Simulation summary

r2SCAN+SOC run on monoclinic Y6SiAs2Se3 (C2/m, #12), neutral arsenic vacancy (V_As), 36-atom simulation cell, with respect to the elemental phases (remark: doubtful: it includes the strain energy of another functional's geometry) finished: energy of formation = 4.4 eV
HSE06 hybrid DFT run on Ga2AlN3 (Pm), neutral N vacancy (site 3 of 6), 24-atom cell, from the pure elements (remark: doubtful: it includes the strain energy of another functional's geometry) finished: energy of formation = 4.3 eV
MACE-MPA-0 (machine-learned potential) run on orthorhombic Pb5S3SeTe (Imm2, #44), neutral sulfur vacancy (V_S) (site 3 of 3), 30-atom simulation cell, with respect to the elemental phases finished: energy of formation = 1.9 eV
r2SCAN+SOC run on YAsTe (P4/nmm), neutral Y vacancy, 48-atom cell, from the pure elements (remark: doubtful: it includes the strain energy of another functional's geometry) finished: energy of formation = 5.6 eV
SG4 run on monoclinic intermetallic La2NiAg (P21/m, #11), neutral silver vacancy (V_Ag), 32-atom simulation cell, with respect to the elemental phases (remark: doubtful: it includes the strain energy of another functional's geometry) finished: energy of formation = 0.9 eV
BEEF-vdW run on hexagonal Zr2Br3Cl3 (P-62m, #189), neutral zirconium vacancy (V_Zr), 24-atom simulation cell, with respect to the elemental phases (remark: doubtful: it includes the strain energy of another functional's geometry) finished: energy of formation = 1.0 eV
vdW-DF-cx run on La2HfO5 (C2/c), neutral O vacancy (site 3 of 3), 48-atom cell, from the pure elements (remark: doubtful: it includes the strain energy of another functional's geometry) finished: energy of formation = 6.8 eV
MACE-MPA-0+D3(BJ) (machine-learned potential) run on CsScCdCl6 (P312), neutral Cl vacancy, 27-atom cell, from the pure elements finished: energy of formation = 2.9 eV
r2SCAN meta-GGA run on cubic intermetallic V3Cu (Pm-3n, #223), neutral copper vacancy (Vac_Cu), 32-atom supercell, V-rich conditions (remark: doubtful) finished: energy of formation = 3.0 eV
HSE06 hybrid DFT run on tetragonal intermetallic ScTi2Ru3 (P4/mmm, #123), neutral titanium-on-ruthenium antisite (Ti_Ru) (next to 6 Ru, 4 Sc and 4 Ti), 54-atom simulation cell, with respect to the elemental phases (remark: doubtful: it includes the strain energy of another functional's geometry) finished: energy of formation = 2.4 eV
r2SCAN meta-GGA run on LaYNiCu (Amm2), neutral Ni-on-Cu antisite, 24-atom cell, from the pure elements finished: energy of formation = -0.2 eV
DFT (PBEsol) run on MoNi14Ge (P4/mmm), neutral Ni vacancy (site 1 of 5), 32-atom cell, from the pure elements finished: energy of formation = 1.5 eV
AM05 run on trigonal CsCdTlCl6 (cesium cadmium thallium chloride) (P312, #149), neutral chlorine vacancy (V_Cl), 27-atom simulation cell, with respect to the elemental phases (remark: doubtful: it includes the strain energy of another functional's geometry) finished: energy of formation = 1.3 eV
r2SCAN meta-GGA run on tetragonal K5AuI4 (potassium gold iodide) (I4/mmm, #139), neutral potassium vacancy (V_K) (next to 4 Au and 2 I), 30-atom simulation cell, with respect to the elemental phases finished: energy of formation = 4.0 eV
HSE06 hybrid DFT run on Sr4PbO5 (I4), neutral O vacancy (5-fold site), 40-atom cell, from the pure elements finished: energy of formation = 4.3 eV
r2SCAN+rVV10 run on monoclinic Ni2VPO7 (Cm, #8), neutral oxygen vacancy (Vac_O) (site 3 of 5), 33-atom simulation cell, with respect to the elemental phases finished: energy of formation = 4.8 eV
AM05 run on cubic Cu3PS4 (P-43m, #215), neutral interstitial sulfur (S_i), 32-atom simulation cell, with respect to the elemental phases (remark: doubtful: it includes the strain energy of another functional's geometry) finished: energy of formation = 1.6 eV
r2SCAN meta-GGA run on Al5As2Sb3 (R3m), neutral As-on-Sb antisite (site 2 of 3), 40-atom cell, from the pure elements finished: energy of formation = -0.7 eV
SOGGA11 run on HfZrTi2As2 (I4mm), neutral Ti-on-Zr antisite, 30-atom cell, from the pure elements (remark: doubtful: it includes the strain energy of another functional's geometry) finished: energy of formation = 0.4 eV
DFT (PBEsol) run on NbW5Mo2 (C2/m), neutral Nb-on-W antisite (next to 2 Nb and 6 W), 24-atom cell, from the pure elements finished: energy of formation = -0.2 eV
SCAN run on A15 Mo3Ge (Pm-3n), neutral C interstitial, 32-atom cell, Ge-rich (remark: doubtful: it includes the strain energy of another functional's geometry) finished: energy of formation = 4.4 eV
DFT (PBEsol) run on monoclinic intermetallic Ba3CuIn (C2/m, #12), neutral barium vacancy (V_Ba) (4-fold site), 30-atom simulation cell, with respect to the elemental phases (remark: doubtful: a reported test of magnetic order or of stability may not show what is said of it) finished: energy of formation = 1.2 eV
DFT-LDA run on hexagonal AgI (silver iodide) (P63mc, #186), neutral iodine vacancy (V_I) (site 2 of 2), 32-atom supercell, I-rich conditions (remark: doubtful: it includes the strain energy of another functional's geometry) finished: energy of formation = 3.4 eV
DFT (PBEsol) run on hexagonal La5Pb3Se (lanthanum lead selenide) (P63/mcm, #193), neutral interstitial selenium (Se_i), 36-atom simulation cell, with respect to the elemental phases finished: energy of formation = -1.4 eV
HSE06 hybrid DFT run on hexagonal intermetallic Au3Ag (P63/mmc, #194), neutral gold vacancy (V_Au), 24-atom supercell, Ag-rich conditions (remark: doubtful: it includes the strain energy of another functional's geometry) finished: energy of formation = 0.8 eV
r2SCAN meta-GGA run on monoclinic In4GaTe3Se2 (Cm, #8), neutral tellurium vacancy (V_Te) (site 2 of 3), 30-atom simulation cell, with respect to the elemental phases (remark: doubtful: it includes the strain energy of another functional's geometry) finished: energy of formation = 0.8 eV
DFT (PBEsol) run on Cd2Zn2SeTe3 (Pm), neutral O interstitial, 32-atom cell, from the pure elements finished: energy of formation = -0.4 eV
r2SCAN meta-GGA run on full-Heusler TiMn2Al, neutral manganese-on-titanium antisite (Mn_Ti), 32-atom simulation cell, with respect to the elemental phases (remark: doubtful: the run may have ended in a false, metastable or unconverged electronic or spin state) finished: energy of formation = 1.1 eV
vdW-DF-cx run on La3Si2N3O4 (I-4m2), neutral Cu interstitial, 60-atom cell, from the pure elements (remark: doubtful: it includes the strain energy of another functional's geometry) finished: energy of formation = 5.2 eV
optB86b-vdW run on monoclinic MgSc2TaN4 (magnesium scandium tantalum nitride) (P2/m, #10), neutral scandium vacancy (V_Sc) (site 2 of 2), 32-atom simulation cell, with respect to the elemental phases (remark: doubtful: it includes the strain energy of another functional's geometry) finished: energy of formation = 5.6 eV
MACE-MPA-0 (machine-learned potential) run on orthorhombic La2Pt4CuSi3 (lanthanum platinum copper silicide) (C222, #21), neutral silicon vacancy (V_Si) (5-fold site), 40-atom simulation cell, with respect to the elemental phases (remark: doubtful) finished: energy of formation = 2.2 eV
r2SCAN meta-GGA run on orthorhombic intermetallic NbWIr2 (Pmmm, #47), neutral tungsten vacancy (V_W), 32-atom simulation cell, with respect to the elemental phases finished: energy of formation = 2.8 eV